| crystal | symmetry | method | result |
|---|---|---|---|
| Sc2CI2 | P-3m1 | r²SCAN+rVV10 | highest hole effective mass in any crystal direction 2.94 m₀; separation ΔE between the top valence band and the next lower band at the hole band edge 0.00 eV; closest approach in energy of the next band to the lowest conduction band in the vicinity of the CBM 2.36 eV; minimum splitting between the top two valence bands near the VBM 0.00 eV; mean valence-band hole mass parallel to the layers 0.35 m₀ |
| Ba2LaAg5S6 | C2/m | DFT (r2SCAN) | highest hole effective mass in any crystal direction 3.48 m₀; separation ΔE between the top valence band and the next lower band at the hole band edge 0.39 eV; closest approach in energy of the next band to the lowest conduction band in the vicinity of the CBM 0.57 eV; minimum splitting between the top two valence bands near the VBM 0.23 eV |
| Mg5Sb2Te2 | P-3m1 | DFT (r2SCAN) | highest hole effective mass in any crystal direction 1.16 m₀; DOS effective mass m_d* for holes 0.72 m₀; separation ΔE between the top valence band and the next lower band at the hole band edge 0.09 eV; minimum splitting between the top two valence bands near the VBM 0.00 eV |
| Cu2ZrBr6 | R-3 | r²SCAN+D4 | highest hole effective mass in any crystal direction 27.01 m₀; DOS effective mass m_d* for holes 6.69 m₀; separation ΔE between the top valence band and the next lower band at the hole band edge 0.00 eV; minimum splitting between the top two valence bands near the VBM 0.00 eV; mean valence-band hole mass parallel to the layers 1.69 m₀ |
| KCaI3 | R3c | r²SCAN+rVV10 | highest hole effective mass in any crystal direction 2.81 m₀; separation ΔE between the top valence band and the next lower band at the hole band edge 0.17 eV; closest approach in energy of the next band to the lowest conduction band in the vicinity of the CBM 0.04 eV; minimum splitting between the top two valence bands near the VBM 0.05 eV; energy of the lowest opposite-spin conduction state above the conduction band minimum 0.00 eV; energy separation between the VBM and the opposite-spin valence band edge 0.00 eV |
| Tl3TaS4 | I-43m | DFT (r2SCAN) | highest hole effective mass in any crystal direction 1.19 m₀; separation ΔE between the top valence band and the next lower band at the hole band edge 0.37 eV; closest approach in energy of the next band to the lowest conduction band in the vicinity of the CBM 0.00 eV; minimum splitting between the top two valence bands near the VBM 0.14 eV |
| double perovskite Cs2AgAsCl6 | - | r²SCAN+rVV10 | highest hole effective mass in any crystal direction 0.42 m₀; separation ΔE between the top valence band and the next lower band at the hole band edge 1.04 eV; closest approach in energy of the next band to the lowest conduction band in the vicinity of the CBM 2.05 eV; minimum splitting between the top two valence bands near the VBM 0.94 eV; largest effective mass of either carrier type along any direction 0.42 m₀; greater of the density-of-states masses m_de and m_dh 1.12 m₀ |
| Cu3In3Se4Br4 | P-4 | r²SCAN+rVV10 | highest hole effective mass in any crystal direction 8.95 m₀; separation ΔE between the top valence band and the next lower band at the hole band edge 0.00 eV; closest approach in energy of the next band to the lowest conduction band in the vicinity of the CBM 1.27 eV; minimum splitting between the top two valence bands near the VBM 0.00 eV; average in-plane m_e* 0.14 m₀ |